DFT results

YBiSe3 in R3m
functional: HSE06+D3
calculated band gap: 1.42 eV